| Formula | System | Method | Remark | On-site force constant of Er (softest direction) [eV/Å²] | On-site force constant of Er (intermediate direction) [eV/Å²] | On-site force constant of Er (stiffest direction) [eV/Å²] |
|---|---|---|---|---|---|---|
| α-Ge | Er on Ge's site, charge +1, Er relaxed off the site | r2SCAN | rough, as its electronic state depends on the k-points; sensitive to a small gap between the defect's levels; its structure depends on the supercell's size | 4.3 | 6.6 | 14.2 |